Simulation summary

Calculations on Cd7MgSSe7 (P3m1) ((0001) plane strained biaxially by -1%) with DFT-r2SCAN yield a ΔE vs. the undeformed cell of 1.473 meV atom⁻¹ and a ⟨σ∥⟩ (tension positive) of -0.849 GPa.